bare, unpassivated amorphous InGaZnO4, Cl atom (in Cl2HSi; bonded to Si) of reacted SiHCl3 (split into Cl2HSi (on O and Zn) and Cl (on Ga)), at a coverage of 0.86/nm² by PBEsol ΔSCF on r2SCAN+rVV10 geometries (remark: not checked against measurements; one small patch, and a learned potential made the glass; other products may be lower) => core-level Cl 2p3/2 binding-energy shift (relative to Cl bonded to Si in gaseous SiHCl3) -0.84 eV
clean Mo(110) surface, Cl atom (bonded to 3 Mo of the surface; one of 2 alike) of reacted SiH2Cl2 (split into SiH2 (on Mo) and 2 × Cl (on Mo)), at a coverage of 0.89/nm² by r2SCAN ΔSCF on r2SCAN+rVV10 geometries (remark: not checked against measurements; other products may be lower) => core-level Cl 2p3/2 binding-energy shift (relative to Cl bonded to Si in gaseous SiH2Cl2, after adding the adsorbate-free surface's work function) -2.49 eV, initial-state part of the Cl 2p3/2 shift (relative to Cl bonded to Si in gaseous SiH2Cl2, after adding the adsorbate-free surface's work function) 0.95 eV, final-state (screening) part of the Cl 2p3/2 shift (relative to Cl bonded to Si in gaseous SiH2Cl2, after adding the adsorbate-free surface's work function) -3.44 eV
clean Ru(0001) surface, Cl atom (in Cl2Si; bonded to Si) of reacted SiHCl3 (split into Cl2Si (on Ru), H (on Ru) and Cl (on Ru)), at a coverage of 0.99/nm² by r2SCAN ΔSCF on r2SCAN+rVV10 geometries (remark: not checked against measurements; other products may be lower) => core-level Cl 2p3/2 binding-energy shift (relative to Cl bonded to Si in gaseous SiHCl3, after adding the adsorbate-free surface's work function) -2.69 eV, initial-state part of the Cl 2p3/2 shift (relative to Cl bonded to Si in gaseous SiHCl3, after adding the adsorbate-free surface's work function) -0.19 eV, final-state (screening) part of the Cl 2p3/2 shift (relative to Cl bonded to Si in gaseous SiHCl3, after adding the adsorbate-free surface's work function) -2.50 eV
clean (0001)-oriented α-Al2O3 surface, Cl atom (bonded to Al of the surface) of reacted NbCl5 (split into Cl4Nb (on Al and O) and Cl (on Al)), at a coverage of 0.73/nm² by HSE06 ΔSCF on r2SCAN+rVV10 geometries (remark: not checked against measurements; other products may be lower) => core-level Cl 2p3/2 binding-energy shift (relative to Cl bonded to Nb in gaseous NbCl5, the mean over its unlike such atoms) -2.94 eV
uncovered (111) face of CoSi2 with a terminal silicon–cobalt–silicon trilayer, Cl atom (bonded to Si of the surface) of reacted ClF3 (split into Cl (on Si) and 3 × F (on Si)), at a coverage of 0.91/nm² by r2SCAN ΔSCF on r2SCAN+rVV10 geometries (remark: not checked against measurements; other products may be lower) => core-level Cl 2p3/2 binding-energy shift (relative to Cl bonded to 3 F in gaseous ClF3, after adding the adsorbate-free surface's work function) -8.91 eV, initial-state part of the Cl 2p3/2 shift (relative to Cl bonded to 3 F in gaseous ClF3, after adding the adsorbate-free surface's work function) -5.81 eV, final-state (screening) part of the Cl 2p3/2 shift (relative to Cl bonded to 3 F in gaseous ClF3, after adding the adsorbate-free surface's work function) -3.10 eV
α-cristobalite SiO2(101) surface with 4.9 single silanol groups per nm², Cl atom (bonded to Al; accepting an H bond from O) of intact adsorbed AlCl, at a coverage of 0.61/nm² by PBEsol ΔSCF on r2SCAN+rVV10 geometries (remark: not checked against measurements; at best metastable, as a reacted form is lower) => core-level Cl 2p3/2 binding-energy shift (relative to Cl bonded to Al in gaseous aluminium monochloride) -1.32 eV
clean anatase TiO2(101) surface, Cl atom (bonded to Mo, and to Ti of the surface) of intact adsorbed MoO2Cl2, at a coverage of 0.86/nm² by r2SCAN ΔSCF on r2SCAN+rVV10 geometries (remark: not checked against measurements; partly dissociated, with a bond stretched by over 18%) => core-level Cl 2p3/2 binding-energy shift (relative to Cl bonded to Mo in gaseous MoO2Cl2) -2.86 eV, initial-state part of the Cl 2p3/2 shift (relative to Cl bonded to Mo in gaseous MoO2Cl2) -1.31 eV, final-state (screening) part of the Cl 2p3/2 shift (relative to Cl bonded to Mo in gaseous MoO2Cl2) -1.55 eV
clean Rh(111) surface, Cl atom (bonded to Nb, and to 2 Rh of the surface; one of 2 alike) of intact adsorbed NbCl5, at a coverage of 1.01/nm² by r2SCAN ΔSCF on r2SCAN+rVV10 geometries (remark: not checked against measurements; at best metastable, as a reacted form is lower) => core-level Cl 2p3/2 binding-energy shift (relative to Cl bonded to Nb in gaseous NbCl5, 2.32 Å from its heavy neighbour, after adding the adsorbate-free surface's work function) -1.69 eV, initial-state part of the Cl 2p3/2 shift (relative to Cl bonded to Nb in gaseous NbCl5, 2.32 Å from its heavy neighbour, after adding the adsorbate-free surface's work function) 0.90 eV, final-state (screening) part of the Cl 2p3/2 shift (relative to Cl bonded to Nb in gaseous NbCl5, 2.32 Å from its heavy neighbour, after adding the adsorbate-free surface's work function) -2.59 eV
p(2×2) asymmetric-dimer reconstruction of clean Si(100), Cl atom (in Cl5Si2; bonded to Si; Cl-Si 2.07 Å; one of 4 alike) of reacted Si2Cl6 (split into Cl5Si2 (on Si) and Cl (on Si)), at a coverage of 0.85/nm² by HSE06 ΔSCF on r2SCAN+rVV10 geometries (remark: not checked against measurements; other products may be lower) => core-level Cl 2p3/2 binding-energy shift (relative to Cl bonded to Si in gaseous Si2Cl6) -1.69 eV
hydroxylated bixbyite In2O3(111), with 3.4 bridging OH per nm², Cl atom (in ClMoO2; bonded to Mo) of the adsorbed product of the step O-H* + MoO2Cl2 → O-MoO2Cl* + HCl, coverage 0.56 per nm² by PBEsol ΔSCF on r2SCAN+rVV10 geometries (remark: not checked against measurements; the product may have lower forms) => core-level Cl 2p3/2 binding-energy shift (relative to Cl bonded to Mo in gaseous MoO2Cl2) -1.95 eV
clean W(110) surface, Cl atom (bonded to 3 W of the surface; one of 2 alike) of reacted WCl5 (split into Cl3W (on W) and 2 × Cl (on W)), at a coverage of 0.88/nm² by r2SCAN ΔSCF on r2SCAN+rVV10 geometries (remark: not checked against measurements; other products may be lower) => core-level Cl 2p3/2 binding-energy shift (relative to Cl bonded to H in gaseous HCl, after adding the adsorbate-free surface's work function) -2.98 eV, initial-state part of the Cl 2p3/2 shift (relative to Cl bonded to H in gaseous HCl, after adding the adsorbate-free surface's work function) 1.45 eV, final-state (screening) part of the Cl 2p3/2 shift (relative to Cl bonded to H in gaseous HCl, after adding the adsorbate-free surface's work function) -4.43 eV
bare TiN(100), Cl atom (bonded to Ti of the surface) of reacted ClF3 (split into Cl (on Ti) and 3 × F (on Ti)), coverage 0.86 per nm² by RPBE ΔSCF on r2SCAN+rVV10 geometries (remark: not checked against measurements; other products may be lower) => core-level Cl 2p3/2 binding-energy shift (relative to Cl bonded to 3 F in gaseous ClF3, after adding the adsorbate-free surface's work function) -11.92 eV
clean Cu(111) surface, Cl atom (in CCl2; bonded to C, and to Cu of the surface; one of 2 alike) of reacted CCl4 (split into CCl2 (on Cu) and 2 × Cl (on Cu)), at a coverage of 1.14/nm² by RPBE ΔSCF on r2SCAN+rVV10 geometries (remark: not checked against measurements; other products may be lower) => core-level Cl 2p3/2 binding-energy shift (relative to Cl bonded to C in gaseous CCl4, after adding the adsorbate-free surface's work function) -2.49 eV
amorphous Si3N4 with 4.3 NH2 and 4.3 NH per nm², Cl atom (bonded to Si; accepting an H bond from N; Cl-Si 2.21 Å) of intact adsorbed SiHCl3, coverage 0.86 per nm² by PBEsol ΔSCF on r2SCAN+rVV10 geometries (remark: not checked against measurements; one small patch, and a learned potential made the glass; the surface is metastable, as it has a lower form) => core-level Cl 2p3/2 binding-energy shift (relative to Cl bonded to Si in gaseous SiHCl3) -3.80 eV
hydroxylated (-111) surface of monoclinic HfO2 with 2.3 terminal and 2.3 bridging OH groups per nm², Cl atom (in Cl3Ti; bonded to Ti) of the adsorbed product of the step O-H* + TiCl4 → O-TiCl3* + HCl, at a coverage of 0.76/nm² by HSE06 ΔSCF on r2SCAN+rVV10 geometries (remark: not checked against measurements; the product may have lower forms) => core-level Cl 2p3/2 binding-energy shift (relative to Cl bonded to Ti in gaseous TiCl4) -2.81 eV
bare Ge(100), with buckled dimers (p(2×2)), Cl atom (bonded to Ge of the surface) of the adsorbed product of the step MoO2Cl2 → MoO2Cl* + Cl*, coverage 0.78 per nm² by PBEsol ΔSCF on r2SCAN+rVV10 geometries (remark: not checked against measurements; the product may have lower forms) => core-level Cl 2p3/2 binding-energy shift (relative to Cl bonded to Mo in gaseous MoO2Cl2) -3.58 eV
bare RuAl(110), Cl atom (bonded to Al and 2 Ru of the surface; one of 2 alike) of reacted NbCl5 (split into Cl3Nb (on Al and Ru) and 2 × Cl (on Al and Ru)), coverage 1.00 per nm² by r2SCAN ΔSCF on r2SCAN+rVV10 geometries (remark: not checked against measurements; other products may be lower) => core-level Cl 2p3/2 binding-energy shift (relative to Cl bonded to Nb in gaseous NbCl5, the mean over its unlike such atoms, after adding the adsorbate-free surface's work function) -2.28 eV, initial-state part of the Cl 2p3/2 shift (relative to Cl bonded to Nb in gaseous NbCl5, the mean over its unlike such atoms, after adding the adsorbate-free surface's work function) 0.17 eV, final-state (screening) part of the Cl 2p3/2 shift (relative to Cl bonded to Nb in gaseous NbCl5, the mean over its unlike such atoms, after adding the adsorbate-free surface's work function) -2.45 eV
Si0.5Ge0.5(100)-(2×1), with one H on each dimer atom, Cl atom (in ClOS; bonded to S) of reacted SOCl2 (split into ClOS (on Si) and Cl (on Ge)), coverage 0.82 per nm² by r2SCAN ΔSCF on r2SCAN+rVV10 geometries (remark: not checked against measurements; one random arrangement of the alloy; other products may be lower; less sure, as electrons probably drifted into a level that the hole pulls down) => core-level Cl 2p3/2 binding-energy shift (relative to Cl bonded to S in gaseous SOCl2) -2.14 eV, final-state (screening) part of the Cl 2p3/2 shift (relative to Cl bonded to S in gaseous SOCl2) -1.57 eV
bare cubic TaN(100), distorted, Cl atom (bonded to Ta of the surface) of reacted HCl (split into Cl (on Ta) and H (on Ta)), coverage 0.65 per nm² by RPBE ΔSCF on r2SCAN+rVV10 geometries (remark: not checked against measurements; the thin slab distorts; the surface is metastable, as it has a lower form; the slab is probably too thin, so it may be 0.4 eV off; other products may be lower) => core-level Cl 2p3/2 binding-energy shift (relative to Cl bonded to H in gaseous HCl, after adding the adsorbate-free surface's work function) -5.76 eV
pristine monoclinic ZrO2(-111), Cl atom (bonded to 2 Zr of the surface) of the adsorbed product of the step MoO2Cl2 → MoO2Cl* + Cl*, at a coverage of 0.75/nm² by HSE06 ΔSCF on r2SCAN+rVV10 geometries (remark: not checked against measurements; the product may have lower forms) => core-level Cl 2p3/2 binding-energy shift (relative to Cl bonded to Mo in gaseous MoO2Cl2) -3.34 eV
bare NiSi (010) substrate (Pnma axes, b < a, c), Cl atom (bonded to Ta, and to Ni of the surface; Cl-Ta 2.44 Å, Cl-surface Ni 2.31 Å) of intact adsorbed TaCl5, at a coverage of 0.89/nm² by PBEsol ΔSCF on r2SCAN+rVV10 geometries (remark: not checked against measurements; the thin slab distorts; the surface is metastable, as it has a lower form; at best metastable, as a reacted form is lower) => core-level Cl 2p3/2 binding-energy shift (relative to Cl bonded to Ta in gaseous TaCl5, 2.27 Å from its heavy neighbour, after adding the adsorbate-free surface's work function) -2.65 eV
clean (110) surface of NiAl, Cl atom (bonded to Ta) of intact adsorbed TaCl5, at a coverage of 1.08/nm² by RPBE ΔSCF on r2SCAN+rVV10 geometries (remark: not checked against measurements; a charge-transfer final state, so the main line may lie higher) => core-level Cl 2p3/2 binding-energy shift (relative to Cl bonded to Ta in gaseous TaCl5, 2.27 Å from its heavy neighbour, after adding the adsorbate-free surface's work function) -3.78 eV
pristine (001) facet of C54-type TiSi2, Cl atom (bonded to Zr, and to Ti of the surface; Cl-Zr 2.77 Å, Cl-surface Ti 2.64 Å; one of 2 alike) of intact adsorbed ZrCl4, at a coverage of 0.64/nm² by RPBE ΔSCF on r2SCAN+rVV10 geometries (remark: not checked against measurements; the thin slab distorts; the surface is metastable, as it has a lower form; partly dissociated, with a bond stretched by over 18%) => core-level Cl 2p3/2 binding-energy shift (relative to Cl bonded to Zr in gaseous ZrCl4, after adding the adsorbate-free surface's work function) -3.59 eV